{"compound": "a-InGaZnO4 (6.9 OH/nm²)", "system": "band of the umbrella of CH3 bonded to Si (3 modes per cell) at the reacting site after the step O-H* + SiMe3(NMe2) → O-SiMe3* + HNMe2, A_cell = 1.2 nm²", "method": "rev-vdW-DF2", "remark": "not checked against measurements; one small patch, and a learned potential made the glass; the product may have lower forms", "infrared intensity (per cell, field normal to the surface) [km/mol]": 23}